Relaxed structures from a DFT study of Rh(acac)(cod) adsorbed on Rh(211) precovered with 7.9 O per nm²

They can include metastable forms and reference structures, such as a clean host or a free molecule. Learned potentials proposed many of the starting structures, and made any amorphous part.

A slab (C13H19O16Rh121), relaxed in rev-vdW-DF2 with the first 60 atoms held:
169
Lattice="13.4753 0 0 -2.6951 13.2031 0 0 0 27.5" pbc="T T F"
Rh 6.738 0 6
Rh -0.27 1.32 6
Rh 6.199 2.641 6
Rh -0.808 3.961 6
Rh 5.66 5.281 6
Rh -1.347 6.601 6
Rh 5.121 7.922 6
Rh -1.887 9.242 6
Rh 4.582 10.562 6
Rh -2.426 11.883 6
Rh 2.156 0.44 6.778
Rh 8.624 1.76 6.778
Rh 1.617 3.081 6.778
Rh 8.085 4.401 6.778
Rh 1.078 5.721 6.778
Rh 7.546 7.042 6.778
Rh 0.539 8.362 6.778
Rh 7.007 9.682 6.778
Rh 0 11.002 6.778
Rh 6.468 12.323 6.778
Rh 11.05 0.88 7.556
Rh 4.043 2.2 7.556
Rh 10.511 3.521 7.556
Rh 3.504 4.841 7.556
Rh 9.972 6.161 7.556
Rh 2.965 7.482 7.556
Rh 9.433 8.802 7.556
Rh 2.426 10.122 7.556
Rh 8.894 11.443 7.556
Rh 1.887 12.763 7.556
Rh 0 0 8.334
Rh 6.468 1.32 8.334
Rh -0.539 2.641 8.334
Rh 5.929 3.961 8.334
Rh -1.078 5.281 8.334
Rh 5.39 6.601 8.334
Rh -1.617 7.922 8.334
Rh 4.851 9.242 8.334
Rh -2.156 10.562 8.334
Rh 4.312 11.883 8.334
Rh 8.894 0.44 9.112
Rh 1.887 1.76 9.112
Rh 8.355 3.081 9.112
Rh 1.347 4.401 9.112
Rh 7.816 5.721 9.112
Rh 0.808 7.042 9.112
Rh 7.277 8.362 9.112
Rh 0.27 9.682 9.112
Rh 6.738 11.002 9.112
Rh -0.269 12.323 9.112
Rh 4.312 0.88 9.89
Rh 10.78 2.2 9.89
Rh 3.773 3.521 9.89
Rh 10.241 4.841 9.89
Rh 3.234 6.161 9.89
Rh 9.702 7.482 9.89
Rh 2.695 8.802 9.89
Rh 9.163 10.122 9.89
Rh 2.156 11.443 9.89
Rh 8.624 12.763 9.89
Rh 12.656 3.974 10.622
Rh 5.649 5.248 10.642
Rh 12.106 6.63 10.632
Rh 5.118 7.903 10.615
Rh 11.035 11.904 10.639
Rh 4.042 13.184 10.645
Rh 13.188 1.357 10.662
Rh 6.19 2.612 10.688
Rh 11.556 9.268 10.681
Rh 4.573 10.527 10.669
Rh 2.152 0.455 11.376
Rh 8.084 4.381 11.36
Rh 1.064 5.745 11.405
Rh 7.53 7.014 11.402
Rh 0.523 8.383 11.375
Rh 6.983 9.647 11.425
Rh -0.042 11.002 11.449
Rh 6.461 12.304 11.392
Rh 8.603 1.735 11.462
Rh 1.58 3.084 11.474
Rh 11.046 0.87 12.154
Rh 4.035 2.22 12.175
Rh 10.476 3.529 12.203
Rh 3.522 4.84 12.161
Rh 9.965 6.149 12.186
Rh 2.939 7.49 12.184
Rh 9.436 8.813 12.232
Rh 2.394 10.135 12.166
Rh 8.863 11.436 12.17
Rh 1.874 12.769 12.191
Rh -1.062 5.361 12.9
Rh 5.409 6.524 12.917
Rh 13.437 0.111 12.974
Rh 11.235 10.668 13.049
Rh 4.331 11.752 12.987
Rh 6.494 1.202 13.076
Rh -0.557 2.794 13.086
Rh 5.901 3.882 13.131
Rh 11.775 7.964 13.064
Rh 4.883 9.107 13.054
Rh 1.316 4.566 13.737
Rh 7.799 5.607 13.684
Rh 0.77 7.146 13.727
Rh 7.302 8.241 13.702
Rh -0.293 12.404 13.731
Rh 8.91 0.365 13.823
Rh 8.401 3.014 13.784
Rh 6.826 10.84 13.758
Rh 1.813 1.878 13.886
Rh 0.174 9.812 13.853
Rh 4.258 1.092 14.605
Rh 10.781 2.041 14.561
Rh 3.716 3.687 14.553
Rh 10.67 4.757 14.627
Rh 3.368 6.405 14.592
Rh 9.655 7.237 14.574
Rh 2.659 8.998 14.587
Rh 2.22 11.718 14.633
O 5.445 11.869 14.629
Rh 8.788 12.536 14.57
O 1.004 0.24 14.657
O 7.073 4.1 14.746
O -0.613 8.156 14.701
O 10.254 11.206 14.73
O 4.358 8.107 14.813
O 5.926 0.207 14.855
O 12.128 3.354 14.916
Rh 9.032 9.75 15.089
O 2.381 4.947 15.385
O 1.379 10.162 15.437
O 10.127 0.448 15.457
O 2.953 2.13 15.54
O 8.043 8.082 15.498
O 10.5 6.159 15.936
H -0.3 4.635 16.398
H -0.837 11.044 16.683
H 0.055 6.939 16.906
H -2.358 11.984 16.86
C 9.514 9.87 17.279
C 10.965 9.851 17.286
C -1.765 11.156 17.262
O -1.793 8.815 17.382
H 9.081 10.867 17.424
C -0.225 4.818 17.479
H 11.917 3.118 17.6
C -0.342 6.304 17.708
H 6.915 10.01 17.671
H 0.783 4.462 17.767
H 10.017 4.508 17.789
H 6.653 8.245 17.848
C 8.712 8.803 17.862
Rh 11.123 6.917 17.965
C 12.15 4.012 18.199
O 9.135 7.66 18.17
C 7.267 9.097 18.167
H -1.481 11.392 18.302
C 10.873 4.815 18.398
C -0.493 6.897 18.987
H -0.219 7.953 19.078
H 12.503 3.644 19.176
H 7.153 9.21 19.258
C 10.585 5.59 19.536
H 9.529 5.799 19.737
H 0.058 5.17 20.151
C -0.518 6.098 20.28
C 11.514 5.792 20.715
H -0.009 6.67 21.07
H 11.127 6.639 21.303
H 11.476 4.91 21.382

A slab (C13H19O16Rh121), relaxed in rev-vdW-DF2 with the first 60 atoms held:
169
Lattice="13.4753 0 0 -2.6951 13.2031 0 0 0 27.5" pbc="T T F"
Rh 6.738 0 6
Rh -0.27 1.32 6
Rh 6.199 2.641 6
Rh -0.808 3.961 6
Rh 5.66 5.281 6
Rh -1.347 6.601 6
Rh 5.121 7.922 6
Rh -1.887 9.242 6
Rh 4.582 10.562 6
Rh -2.426 11.883 6
Rh 2.156 0.44 6.778
Rh 8.624 1.76 6.778
Rh 1.617 3.081 6.778
Rh 8.085 4.401 6.778
Rh 1.078 5.721 6.778
Rh 7.546 7.042 6.778
Rh 0.539 8.362 6.778
Rh 7.007 9.682 6.778
Rh 0 11.002 6.778
Rh 6.468 12.323 6.778
Rh 11.05 0.88 7.556
Rh 4.043 2.2 7.556
Rh 10.511 3.521 7.556
Rh 3.504 4.841 7.556
Rh 9.972 6.161 7.556
Rh 2.965 7.482 7.556
Rh 9.433 8.802 7.556
Rh 2.426 10.122 7.556
Rh 8.894 11.443 7.556
Rh 1.887 12.763 7.556
Rh 0 0 8.334
Rh 6.468 1.32 8.334
Rh -0.539 2.641 8.334
Rh 5.929 3.961 8.334
Rh -1.078 5.281 8.334
Rh 5.39 6.601 8.334
Rh -1.617 7.922 8.334
Rh 4.851 9.242 8.334
Rh -2.156 10.562 8.334
Rh 4.312 11.883 8.334
Rh 8.894 0.44 9.112
Rh 1.887 1.76 9.112
Rh 8.355 3.081 9.112
Rh 1.347 4.401 9.112
Rh 7.816 5.721 9.112
Rh 0.808 7.042 9.112
Rh 7.277 8.362 9.112
Rh 0.27 9.682 9.112
Rh 6.738 11.002 9.112
Rh -0.269 12.323 9.112
Rh 4.312 0.88 9.89
Rh 10.78 2.2 9.89
Rh 3.773 3.521 9.89
Rh 10.241 4.841 9.89
Rh 3.234 6.161 9.89
Rh 9.702 7.482 9.89
Rh 2.695 8.802 9.89
Rh 9.163 10.122 9.89
Rh 2.156 11.443 9.89
Rh 8.624 12.763 9.89
Rh 12.656 3.973 10.618
Rh 5.652 5.249 10.642
Rh 12.103 6.63 10.636
Rh 5.116 7.905 10.612
Rh 11.031 11.905 10.646
Rh 4.038 13.184 10.648
Rh 13.192 1.352 10.662
Rh 6.191 2.612 10.684
Rh 11.558 9.27 10.677
Rh 4.565 10.531 10.674
Rh 2.155 0.451 11.388
Rh 8.085 4.378 11.367
Rh 1.063 5.747 11.396
Rh 7.53 7.016 11.406
Rh 0.516 8.384 11.374
Rh 6.973 9.651 11.421
Rh -0.043 11.013 11.435
Rh 6.457 12.307 11.384
Rh 8.608 1.737 11.455
Rh 1.586 3.084 11.463
Rh 11.054 0.868 12.155
Rh 4.037 2.22 12.158
Rh 10.48 3.53 12.203
Rh 3.515 4.84 12.153
Rh 9.961 6.142 12.201
Rh 2.935 7.492 12.177
Rh 9.431 8.771 12.166
Rh 2.383 10.13 12.19
Rh 8.866 11.432 12.19
Rh 1.888 12.747 12.243
Rh -1.063 5.356 12.899
Rh 5.395 6.525 12.912
Rh 13.45 0.108 12.983
Rh 4.871 9.115 13.041
Rh 4.285 11.76 12.995
Rh 6.523 1.203 13.066
Rh -0.551 2.78 13.062
Rh 5.902 3.883 13.121
Rh 11.773 7.951 13.067
Rh 11.25 10.662 13.082
Rh 1.301 4.563 13.72
Rh 7.781 5.631 13.689
Rh 0.772 7.142 13.728
Rh 7.276 8.248 13.718
Rh 6.771 10.876 13.737
Rh -0.221 12.397 13.747
Rh 8.936 0.362 13.813
Rh 8.413 3.019 13.785
Rh 0.172 9.798 13.785
Rh 1.823 1.897 13.871
Rh 3.721 3.717 14.543
O 1.065 0.24 14.642
Rh 4.271 1.156 14.569
Rh 10.805 2.032 14.558
Rh 3.371 6.429 14.593
Rh 9.636 7.242 14.632
Rh 2.649 9.005 14.607
Rh 9.111 9.875 14.637
O 5.384 11.896 14.622
Rh 8.807 12.54 14.631
O 7.081 4.1 14.734
Rh 10.785 4.721 14.711
O -0.608 8.17 14.699
O 4.366 8.129 14.799
O 6.025 0.466 14.899
O 12.183 3.32 14.925
O 10.361 11.298 14.863
Rh 2.318 11.885 14.947
O 2.367 4.962 15.347
O 1.354 10.229 15.313
O 10.146 0.448 15.467
O 2.946 2.167 15.526
O 8.207 8.388 15.478
O 10.42 6.087 15.896
H 0.148 6.363 16.39
H 4.979 12.693 16.989
H -0.757 12.992 16.988
H 5.574 11.004 17.138
H -0.894 8.373 17.167
C 2.381 12.141 17.185
H 2.694 13.188 17.217
C 3.458 11.203 17.425
H 3.26 0.854 17.537
H 1.796 5.108 17.49
C 0.068 6.407 17.489
H 3.244 7.003 17.493
C 4.858 11.742 17.52
C 1.001 11.921 17.576
O 3.32 9.962 17.659
C 0.072 13.094 17.708
H -0.776 5.741 17.752
C -0.252 7.832 17.873
O 0.506 10.795 17.857
Rh 1.528 9 18.022
C 1.388 5.919 18.107
C 2.403 7.048 18.197
H 5.076 11.903 18.59
H -0.371 13.073 18.715
H 1.222 5.493 19.108
C -0.136 8.358 19.175
C 2.598 7.805 19.374
H -0.688 9.282 19.378
H 3.572 8.293 19.499
H -0.047 6.513 20.289
C 0.277 7.557 20.4
C 1.798 7.64 20.649
H 2.153 6.754 21.209
H -0.255 7.951 21.279
H 2.011 8.511 21.289

A slab (C13H19O16Rh121), relaxed in rev-vdW-DF2 with the first 60 atoms held:
169
Lattice="13.4753 0 0 -2.6951 13.2031 0 0 0 27.5" pbc="T T F"
Rh 6.738 0 6
Rh -0.27 1.32 6
Rh 6.199 2.641 6
Rh -0.808 3.961 6
Rh 5.66 5.281 6
Rh -1.347 6.601 6
Rh 5.121 7.922 6
Rh -1.887 9.242 6
Rh 4.582 10.562 6
Rh -2.426 11.883 6
Rh 2.156 0.44 6.778
Rh 8.624 1.76 6.778
Rh 1.617 3.081 6.778
Rh 8.085 4.401 6.778
Rh 1.078 5.721 6.778
Rh 7.546 7.042 6.778
Rh 0.539 8.362 6.778
Rh 7.007 9.682 6.778
Rh 0 11.002 6.778
Rh 6.468 12.323 6.778
Rh 11.05 0.88 7.556
Rh 4.043 2.2 7.556
Rh 10.511 3.521 7.556
Rh 3.504 4.841 7.556
Rh 9.972 6.161 7.556
Rh 2.965 7.482 7.556
Rh 9.433 8.802 7.556
Rh 2.426 10.122 7.556
Rh 8.894 11.443 7.556
Rh 1.887 12.763 7.556
Rh 0 0 8.334
Rh 6.468 1.32 8.334
Rh -0.539 2.641 8.334
Rh 5.929 3.961 8.334
Rh -1.078 5.281 8.334
Rh 5.39 6.601 8.334
Rh -1.617 7.922 8.334
Rh 4.851 9.242 8.334
Rh -2.156 10.562 8.334
Rh 4.312 11.883 8.334
Rh 8.894 0.44 9.112
Rh 1.887 1.76 9.112
Rh 8.355 3.081 9.112
Rh 1.347 4.401 9.112
Rh 7.816 5.721 9.112
Rh 0.808 7.042 9.112
Rh 7.277 8.362 9.112
Rh 0.27 9.682 9.112
Rh 6.738 11.002 9.112
Rh -0.269 12.323 9.112
Rh 4.312 0.88 9.89
Rh 10.78 2.2 9.89
Rh 3.773 3.521 9.89
Rh 10.241 4.841 9.89
Rh 3.234 6.161 9.89
Rh 9.702 7.482 9.89
Rh 2.695 8.802 9.89
Rh 9.163 10.122 9.89
Rh 2.156 11.443 9.89
Rh 8.624 12.763 9.89
Rh 12.657 3.972 10.621
Rh 5.649 5.247 10.641
Rh 12.104 6.626 10.636
Rh 5.119 7.904 10.613
Rh 11.035 11.901 10.636
Rh 4.04 13.183 10.641
Rh 13.189 1.351 10.662
Rh 6.19 2.612 10.684
Rh 11.556 9.264 10.68
Rh 4.574 10.525 10.664
Rh 2.146 0.451 11.381
Rh 8.087 4.378 11.358
Rh 1.067 5.742 11.402
Rh 7.53 7.015 11.399
Rh 0.521 8.379 11.378
Rh 6.987 9.647 11.434
Rh -0.037 11 11.444
Rh 6.462 12.298 11.381
Rh 8.602 1.738 11.454
Rh 1.589 3.083 11.462
Rh 11.041 0.87 12.15
Rh 4.037 2.217 12.174
Rh 10.482 3.535 12.206
Rh 3.52 4.838 12.16
Rh 9.967 6.148 12.191
Rh 2.942 7.487 12.185
Rh 9.436 8.811 12.247
Rh 2.396 10.13 12.165
Rh 8.87 11.449 12.182
Rh 1.873 12.768 12.193
Rh -1.054 5.354 12.906
Rh 5.402 6.526 12.913
Rh 13.408 0.093 12.986
Rh 11.265 10.665 13.018
Rh 4.324 11.752 12.974
Rh 6.49 1.204 13.068
Rh -0.53 2.776 13.052
Rh 5.902 3.876 13.129
Rh 11.769 7.956 13.066
Rh 4.88 9.112 13.053
Rh 1.32 4.559 13.737
Rh 7.78 5.607 13.667
Rh 0.78 7.142 13.728
Rh 7.288 8.217 13.713
Rh -0.29 12.4 13.735
Rh 8.914 0.362 13.771
Rh 8.408 3.006 13.78
Rh 6.836 10.839 13.765
Rh 1.823 1.87 13.874
Rh 0.19 9.817 13.855
Rh 10.813 2.028 14.526
O 0.996 0.234 14.643
Rh 4.267 1.087 14.606
Rh 3.721 3.684 14.552
Rh 3.372 6.404 14.593
Rh 9.644 7.15 14.608
Rh 2.666 9 14.593
Rh 2.221 11.71 14.637
O 5.439 11.875 14.6
O 7.085 4.093 14.739
O -0.606 8.159 14.685
O 10.338 11.125 14.727
Rh 8.816 12.417 14.725
Rh 10.86 4.699 14.756
O 4.364 8.106 14.815
O 5.932 0.197 14.86
O 12.222 3.267 14.933
Rh 9.029 9.727 14.99
O 10.124 0.433 15.365
O 2.382 4.944 15.379
O 2.959 2.127 15.535
O 8.072 8.105 15.505
O 1.384 10.154 15.452
O 10.435 6.055 15.924
H 6.36 9.64 16.334
H 5.262 12.921 16.716
H 11.693 8.092 16.765
H 4.384 10.785 16.795
H 0.421 1.425 17.049
O 9.78 9.788 17.15
C 6.345 10.113 17.321
H 1.942 0.53 17.362
C 11.043 10.047 17.375
O 9.631 12.693 17.407
C -1.57 8.834 17.547
H -0.502 9.082 17.534
Rh 8.227 11.203 17.533
C -1.883 11.321 17.508
C 10.905 12.553 17.491
C 0.889 0.633 17.649
C 5.11 10.954 17.607
H -0.803 11.371 17.65
C 5.421 12.46 17.699
H 9.964 0.47 17.775
H 7.741 8.644 17.989
C 6.845 12.726 18.123
C 7.165 9.524 18.298
H 4.719 12.963 18.392
H 11.654 8.361 18.511
H 4.63 10.589 18.529
H 0.84 0.944 18.706
C 7.445 12.136 19.261
H 8.311 12.653 19.692
C 7.014 9.703 19.792
H 6.226 9.03 20.18
C 6.731 11.165 20.186
H 5.65 11.37 20.171
H 7.955 9.377 20.264
H 7.065 11.337 21.22

A slab (C13H19O16Rh121), relaxed in rev-vdW-DF2 with the first 60 atoms held:
169
Lattice="13.4753 0 0 -2.6951 13.2031 0 0 0 27.5" pbc="T T F"
Rh 6.738 0 6
Rh -0.27 1.32 6
Rh 6.199 2.641 6
Rh -0.808 3.961 6
Rh 5.66 5.281 6
Rh -1.347 6.601 6
Rh 5.121 7.922 6
Rh -1.887 9.242 6
Rh 4.582 10.562 6
Rh -2.426 11.883 6
Rh 2.156 0.44 6.778
Rh 8.624 1.76 6.778
Rh 1.617 3.081 6.778
Rh 8.085 4.401 6.778
Rh 1.078 5.721 6.778
Rh 7.546 7.042 6.778
Rh 0.539 8.362 6.778
Rh 7.007 9.682 6.778
Rh 0 11.002 6.778
Rh 6.468 12.323 6.778
Rh 11.05 0.88 7.556
Rh 4.043 2.2 7.556
Rh 10.511 3.521 7.556
Rh 3.504 4.841 7.556
Rh 9.972 6.161 7.556
Rh 2.965 7.482 7.556
Rh 9.433 8.802 7.556
Rh 2.426 10.122 7.556
Rh 8.894 11.443 7.556
Rh 1.887 12.763 7.556
Rh 0 0 8.334
Rh 6.468 1.32 8.334
Rh -0.539 2.641 8.334
Rh 5.929 3.961 8.334
Rh -1.078 5.281 8.334
Rh 5.39 6.601 8.334
Rh -1.617 7.922 8.334
Rh 4.851 9.242 8.334
Rh -2.156 10.562 8.334
Rh 4.312 11.883 8.334
Rh 8.894 0.44 9.112
Rh 1.887 1.76 9.112
Rh 8.355 3.081 9.112
Rh 1.347 4.401 9.112
Rh 7.816 5.721 9.112
Rh 0.808 7.042 9.112
Rh 7.277 8.362 9.112
Rh 0.27 9.682 9.112
Rh 6.738 11.002 9.112
Rh -0.269 12.323 9.112
Rh 4.312 0.88 9.89
Rh 10.78 2.2 9.89
Rh 3.773 3.521 9.89
Rh 10.241 4.841 9.89
Rh 3.234 6.161 9.89
Rh 9.702 7.482 9.89
Rh 2.695 8.802 9.89
Rh 9.163 10.122 9.89
Rh 2.156 11.443 9.89
Rh 8.624 12.763 9.89
Rh -0.273 1.35 10.633
Rh 5.642 5.245 10.648
Rh 12.108 6.627 10.645
Rh 5.118 7.902 10.616
Rh 11.032 11.903 10.641
Rh 4.041 13.179 10.648
Rh 6.19 2.608 10.688
Rh 12.652 3.992 10.66
Rh 11.568 9.275 10.662
Rh 4.576 10.527 10.667
Rh 2.146 0.461 11.369
Rh 8.079 4.375 11.372
Rh 1.043 5.738 11.439
Rh 7.53 7.012 11.404
Rh 0.529 8.381 11.377
Rh 6.986 9.652 11.426
Rh 6.472 12.305 11.381
Rh 8.597 1.732 11.482
Rh 1.598 3.1 11.459
Rh -0.035 11.008 11.453
Rh 9.443 8.79 12.14
Rh 11.067 0.88 12.161
Rh 4.027 2.222 12.166
Rh 10.494 3.494 12.153
Rh 3.503 4.84 12.194
Rh 9.948 6.143 12.185
Rh 2.945 7.496 12.175
Rh 2.417 10.136 12.156
Rh 8.875 11.439 12.182
Rh 1.863 12.765 12.182
Rh 5.4 6.513 12.922
Rh -0.028 0.136 12.978
Rh 12.901 2.755 13.015
Rh -1.638 8.051 13.002
Rh 4.349 11.752 12.998
Rh 6.489 1.175 13.069
Rh 5.846 3.881 13.093
Rh 12.365 5.388 13.07
Rh 4.908 9.094 13.057
Rh 11.28 10.671 13.079
Rh 7.792 5.614 13.691
Rh 0.815 7.167 13.738
Rh 7.321 8.229 13.716
Rh -0.296 12.447 13.722
Rh 8.96 0.315 13.844
Rh 1.286 4.539 13.769
Rh 6.804 10.858 13.762
Rh 1.807 1.939 13.861
Rh 8.335 2.924 13.867
Rh 0.254 9.898 13.865
Rh 10.901 2.094 14.498
Rh 4.253 1.133 14.566
Rh 10.247 4.654 14.553
Rh 3.309 6.406 14.57
Rh 9.8 7.278 14.6
Rh 2.707 9.046 14.605
Rh 9.157 9.878 14.637
Rh 2.23 11.753 14.641
Rh 8.876 12.525 14.627
O 1.024 0.295 14.656
O 6.976 4.119 14.689
O -0.528 8.248 14.653
O 5.436 11.883 14.665
Rh 3.768 3.776 14.806
O 11.407 6.144 14.806
O 4.365 8.078 14.796
O 5.925 0.249 14.853
O 10.42 11.284 14.871
O 10.264 0.449 15.421
O 8.341 8.305 15.43
O 2.9 2.114 15.512
O 9.523 3.168 15.506
O 2.252 4.961 15.462
O 1.428 10.194 15.476
H 6.511 6.184 15.934
H -0.615 4.661 16.227
H 5.895 3.836 16.43
H -1.078 6.898 16.746
C 4.892 4.124 16.754
C 6.028 6.392 16.901
H 1.235 7.322 16.961
H 5.776 7.455 16.974
H 5.701 1.612 17.081
C 4.81 5.543 17.099
C -0.777 4.829 17.305
H 11.676 4.46 17.518
H 0.498 3.042 17.576
C 4.251 3.141 17.613
C -0.66 6.338 17.592
O 3.824 6.088 17.676
H 6.764 6.134 17.683
C 0.787 6.753 17.787
H 4.221 1.024 17.933
C 4.955 1.837 17.854
C 0.253 4.007 18.041
Rh 2.071 5.079 18.111
O 3.163 3.323 18.22
H -1.252 6.619 18.476
H 5.48 1.912 18.822
C 1.41 6.852 19.046
H 2.295 7.497 19.116
C 0.63 4.186 19.388
H 1.16 3.352 19.863
H -1.065 5.344 20.048
C -0.017 5.184 20.336
C 0.754 6.52 20.369
H 0.09 7.347 20.684
H 1.549 6.458 21.129
H -0.039 4.754 21.348

A slab (C13H19O16Rh121), relaxed in rev-vdW-DF2 with the first 60 atoms held:
169
Lattice="13.4753 0 0 -2.6951 13.2031 0 0 0 27.5" pbc="T T F"
Rh 6.738 0 6
Rh -0.27 1.32 6
Rh 6.199 2.641 6
Rh -0.808 3.961 6
Rh 5.66 5.281 6
Rh -1.347 6.601 6
Rh 5.121 7.922 6
Rh -1.887 9.242 6
Rh 4.582 10.562 6
Rh -2.426 11.883 6
Rh 2.156 0.44 6.778
Rh 8.624 1.76 6.778
Rh 1.617 3.081 6.778
Rh 8.085 4.401 6.778
Rh 1.078 5.721 6.778
Rh 7.546 7.042 6.778
Rh 0.539 8.362 6.778
Rh 7.007 9.682 6.778
Rh 0 11.002 6.778
Rh 6.468 12.323 6.778
Rh 11.05 0.88 7.556
Rh 4.043 2.2 7.556
Rh 10.511 3.521 7.556
Rh 3.504 4.841 7.556
Rh 9.972 6.161 7.556
Rh 2.965 7.482 7.556
Rh 9.433 8.802 7.556
Rh 2.426 10.122 7.556
Rh 8.894 11.443 7.556
Rh 1.887 12.763 7.556
Rh 0 0 8.334
Rh 6.468 1.32 8.334
Rh -0.539 2.641 8.334
Rh 5.929 3.961 8.334
Rh -1.078 5.281 8.334
Rh 5.39 6.601 8.334
Rh -1.617 7.922 8.334
Rh 4.851 9.242 8.334
Rh -2.156 10.562 8.334
Rh 4.312 11.883 8.334
Rh 8.894 0.44 9.112
Rh 1.887 1.76 9.112
Rh 8.355 3.081 9.112
Rh 1.347 4.401 9.112
Rh 7.816 5.721 9.112
Rh 0.808 7.042 9.112
Rh 7.277 8.362 9.112
Rh 0.27 9.682 9.112
Rh 6.738 11.002 9.112
Rh -0.269 12.323 9.112
Rh 4.312 0.88 9.89
Rh 10.78 2.2 9.89
Rh 3.773 3.521 9.89
Rh 10.241 4.841 9.89
Rh 3.234 6.161 9.89
Rh 9.702 7.482 9.89
Rh 2.695 8.802 9.89
Rh 9.163 10.122 9.89
Rh 2.156 11.443 9.89
Rh 8.624 12.763 9.89
Rh 12.648 3.982 10.625
Rh 5.654 5.25 10.643
Rh 12.109 6.627 10.644
Rh 5.118 7.899 10.618
Rh 11.031 11.905 10.643
Rh 4.039 13.18 10.64
Rh 13.191 1.359 10.656
Rh 6.192 2.612 10.68
Rh 11.565 9.27 10.675
Rh 4.57 10.528 10.668
Rh 2.149 0.459 11.377
Rh 8.602 1.729 11.447
Rh 8.097 4.379 11.38
Rh 1.059 5.747 11.406
Rh 7.533 6.997 11.436
Rh 0.532 8.386 11.375
Rh 6.98 9.652 11.419
Rh 6.461 12.305 11.378
Rh 1.586 3.09 11.459
Rh -0.047 11.007 11.456
Rh 11.048 0.869 12.146
Rh 4.035 2.219 12.169
Rh 10.468 3.543 12.241
Rh 3.512 4.842 12.157
Rh 9.98 6.142 12.2
Rh 2.94 7.495 12.181
Rh 9.437 8.775 12.154
Rh 2.397 10.137 12.163
Rh 8.869 11.438 12.188
Rh 1.873 12.771 12.189
Rh -1.069 5.365 12.944
Rh 5.404 6.511 12.927
Rh 13.436 0.127 12.974
Rh -0.547 2.793 13.03
Rh 4.326 11.758 12.99
Rh 6.491 1.19 13.062
Rh 5.887 3.898 13.076
Rh 11.791 7.969 13.066
Rh 4.89 9.099 13.056
Rh 11.257 10.668 13.083
Rh 1.315 4.57 13.741
Rh 0.782 7.155 13.715
Rh 7.27 8.262 13.714
Rh 6.771 10.885 13.742
Rh -0.288 12.424 13.738
Rh 8.93 0.355 13.817
Rh 8.376 2.967 13.753
Rh 7.812 5.595 13.826
Rh 1.828 1.909 13.873
Rh 0.197 9.838 13.856
Rh 10.798 2.064 14.511
Rh 9.706 7.359 14.515
O 1.023 0.287 14.643
Rh 4.26 1.114 14.604
Rh 3.723 3.714 14.558
Rh 3.359 6.417 14.596
Rh 2.669 9.022 14.592
Rh 9.122 9.925 14.606
Rh 2.219 11.74 14.641
Rh 8.798 12.571 14.626
O 6.998 3.982 14.711
O -0.587 8.182 14.692
O 5.409 11.903 14.656
O 12.223 3.357 14.838
O 4.359 8.112 14.812
O 5.925 0.23 14.858
Rh 10.742 4.74 14.888
O 10.362 11.339 14.867
O 2.366 4.959 15.392
O 9.115 5.694 15.395
O 8.235 8.433 15.444
O 1.39 10.178 15.445
O 10.156 0.498 15.455
O 2.962 2.156 15.539
H 5.901 6.128 16.112
H 12.495 4.59 16.845
H -0.154 6.75 16.752
H 6.784 4.139 17.045
C 11.457 4.887 17.02
H 12.123 2.294 17.146
H 5.675 8.212 17.101
C 5.693 6.052 17.193
H -1.163 8.158 17.227
H 4.627 5.755 17.283
C 11.332 6.26 17.468
C -0.91 7.116 17.458
C 10.628 3.821 17.558
H 10.519 1.677 17.7
C 6.589 4.965 17.74
H 7.957 8.328 17.66
C 11.262 2.478 17.799
C 5.934 7.434 17.835
O 9.435 3.962 17.953
O 10.29 6.772 17.967
Rh 8.482 5.786 18.182
C 7.384 7.611 18.254
H -0.48 7.088 18.474
H 5.269 7.588 18.699
H 11.625 2.478 18.843
C 6.865 4.747 19.103
H 7.277 3.768 19.373
C 7.899 7.295 19.529
H 8.825 7.805 19.821
H 5.233 5.901 19.908
C 6.218 5.534 20.23
C 7.116 6.701 20.679
H 6.033 4.863 21.083
H 6.521 7.486 21.184
H 7.839 6.335 21.424
